{"formula": "bare WC(0001), ending in W", "case": "reaction aniline → C6H6N* + H* (by C-H scission), 0.88 nm² cell", "xc": "rev-vdW-DF2//r2SCAN+rVV10", "remark": "not checked against measurements", "reaction energy from the separated reactants to the adsorbed products, with the surface annealed [eV]": -3.15}
{"formula": "diamond cubic Si", "case": "substitutional C adjacent to interstitial Cl, charge -1, Cs but nearly C3v symmetry, local vibrational mode: the highest of 3", "xc": "HSE06 at r2SCAN's lattice", "ω_harm (64-site cell, 1 k-point) [cm^-1]": 729}
{"formula": "diffusion of the Cu self-interstitial along the (211) twin boundary in θ-CuAl2", "xc": "r2SCAN", "remark": "not checked against measurements", "diffusion barrier along [01-1] [eV]": 1.25, "migration barrier in the plane, perpendicular to [01-1] [eV]": 1.25, "lowest-direction migration energy relative to bulk [eV]": 0.50, "migration barrier in the easiest direction minus the bulk's, plus the segregation energy [eV]": -0.31}
{"formula": "YAl3N4", "sg": "Cm", "case": "substitutional Cr impurity at the Al site, an ordered alloy, on the 2a site with 4 N neighbours at a mean 1.95 Å", "xc": "r2SCAN with HSE06 band edges", "remark": "less sure for a partly filled d or f shell; the host's gap may be too narrow; this method missed its lab check", "transition level ε(+/2+) measured from the VBM [eV]": 0.73, "transition level ε(+/2+) measured down from the CBM [eV]": 2.98, "transition level ε(0/+) measured from the VBM [eV]": 2.10, "transition level ε(0/+) measured down from the CBM [eV]": 1.61, "transition level ε(−/0) measured from the VBM [eV]": 3.04, "transition level ε(−/0) measured down from the CBM [eV]": 0.67}
{"formula": "m-HfO2(001) on a-SiO2", "case": "O atom (bonded to 3 Hf at 2.02 to 2.09 Å; 2.9 Å from the defect's centre; 3.2 Å into the monoclinic HfO2 from the interface) at an O vacancy with added 2 H (charge -2; 1.2 Å into the monoclinic HfO2 from the interface) in a stack", "xc": "r2SCAN ΔSCF on HSE06 geometries", "remark": "atoms' shifts narrowly missed their lab check; one small model of the interface", "O 1s chemical shift relative to the same atom in the absence of the defect [eV]": -0.57}
{"formula": "reaction AlI(g) + e⁻ → Al⁺(g) + I⁻(g) + e⁻", "xc": "CCSD(T)//ωB97X-D3(BJ)", "remark": "not checked against measurements", "E_th (thermochemical, 0 K) [eV]": 6.65}
{"formula": "one Nb atom on free-standing monolayer 1H-MoSe2 with two neighbouring empty Se columns", "xc": "r2SCAN+rVV10", "remark": "not checked against measurements; a trap on the path costs more to leave; leaving the opening costs more", "energy barrier for passing through the monolayer from the landing site [eV]": 0.56}
{"formula": "fluorite AuAl2(110) with 7.8 O atoms per nm², deposited at random and annealed", "case": "mean of 2 samples, 153 Å² surface cell", "xc": "LAK + Boltzmann transport", "remark": "the same calculation in r2SCAN missed its lab check on pure metals; the bare face reconstructs in this cell", "diffuse scattering fraction 1 - p (0 for specular scattering)": 0.868, "resistivity increase due to surface scattering times film thickness, per surface, for thick films, averaged over the direction of current flow [μΩ cm nm]": 15.43, "excess resistivity × film thickness per surface, thick-film limit, for current flow along [1-10] [μΩ cm nm]": 15.50, "excess resistivity × film thickness per surface, thick-film limit, for current flow along [001] [μΩ cm nm]": 15.37}
{"formula": "monoclinic HfO2", "sg": "P21/c", "case": "Si on Hf's site next to interstitial O, in its lowest form at each charge", "xc": "HSE06", "remark": "not checked against measurements", "thermodynamic transition level ε(0/-2) relative to the valence band maximum at a hydrostatic volumetric strain of -1.5% [eV]": 2.440, "thermodynamic transition level ε(0/-2) relative to the valence band maximum at a hydrostatic volumetric strain of +1.5% [eV]": 2.587, "Fermi level above E_V at which the stable charge state changes between 0 and -2, with -2% biaxial strain in the (001) plane [eV]": 2.577, "Fermi level above E_V at which the stable charge state changes between 0 and -2, with +2% biaxial strain in the (001) plane [eV]": 2.536, "thermodynamic transition level ε(0/-2) relative to the valence band maximum, uniaxial stress along [100] giving -1% strain [eV]": 2.535, "thermodynamic transition level ε(0/-2) relative to the valence band maximum, uniaxial stress along [100] giving +1% strain [eV]": 2.482}
{"formula": "a-InZnO (In:Zn = 1:5)", "case": "O atom (bonded to 1 In and 3 Zn; 2.93 Å from the defect) at an O vacancy (charge +2; the missing O was bonded to 4 Zn; nearest metals Zn at 1.7 Å, Zn at 2.1 Å, Zn at 2.9 Å, Zn at 2.9 Å and Zn at 3.0 Å)", "xc": "r2SCAN", "remark": "such values missed their lab check; a learned potential made the glass", "oxygen-17 quadrupolar coupling C_Q [MHz]": 1.64, "electric-field-gradient (EFG) asymmetry η": 0.50}
{"formula": "Ru(CH2CHCHCH2)(CO)2(ads) → Ru(CO)2(ads) + CH2CHCHCH2(ads) on Ru(0001)", "xc": "rev-vdW-DF2", "remark": "the saddle has no imaginary mode on a rigid slab", "stretched Ru-C bond length in the TS geometry (bond breaking) [Å]": 3.73, "net atomic Bader charges summed over the adsorbate in the transition state [e]": -1.08, "ZPE difference between transition state and initial state [eV]": -0.09}
{"formula": "β-Ga2O3", "sg": "C2/m", "case": "Fe migration by the interstitial mechanism, path: the lowest for long-range travel along one line, charge +2", "xc": "r2SCAN", "remark": "a rival form or path lies close; the supercell may bias an open shell's anisotropy; not checked against measurements", "energy barrier to migration with the cell volume changed hydrostatically by -1.5% [eV]": 0.219, "energy barrier to migration with the cell volume changed hydrostatically by +1.5% [eV]": 0.344, "migration energy at -2% biaxial strain in the (001) plane [eV]": 0.321, "migration energy at +2% biaxial strain in the (001) plane [eV]": 0.270, "activation energy for migration with uniaxial stress along [100] giving -1% strain [eV]": 0.350, "activation energy for migration with uniaxial stress along [100] giving +1% strain [eV]": 0.214}
{"formula": "β-ZrF4(100) surface", "case": "ligand transfer F* + AlCl(CH3)2 → CH3* + AlFCl(CH3), which hands CH3 to a top Zr atom (originally bonded to 6 F; already with 2 CH3 in place of as many F), 1.54 nm² cell", "xc": "r2SCAN+rVV10", "remark": "not checked against measurements; the ligand ends on another atom", "net reaction energy including product desorption, relative to the separated reactants [eV]": 1.27, "ΔE_des of the gaseous product [eV]": 0.83}
{"formula": "gaseous Ga(NMe2)3", "xc": "rev-vdW-DF2//r2SCAN+rVV10", "remark": "only r2SCAN+rVV10 has a lab check's verdict", "dimerisation energy per dimer, negative if bound [eV]": -1.49}
{"formula": "Zr(NMe2)4 adsorbed on bare NiAl(110)", "case": "coverage 1.08 per nm², intact", "xc": "vdW-DF2", "minimum Zr-Ni distance between adsorbate Zr and surface Ni [Å]": 2.77}
{"formula": "amorphous MgSiO3", "case": "reaction Si-O + NH3 → Si-NH2 + H-O of one molecule with one Si-O bond, at one 1.62 Å bond picked as typical, with the attacked Si bonded to 4 O, and the leaving O to 1 Si and 3 Mg at angles of 80°, 128° and 139° to the bond", "xc": "r2SCAN+rVV10", "remark": "barely checked against measurements; a learned potential made the glass; other bonds change too; probably about 0.2 eV too low, to judge by coupled cluster on molecules; the search is unsure in glasses with a metal; the highest of 3 saddles; includes the molecule's move from another atom, where it may react more easily", "ΔE‡ relative to the molecule's lowest minimum beside the bond [eV]": 1.63}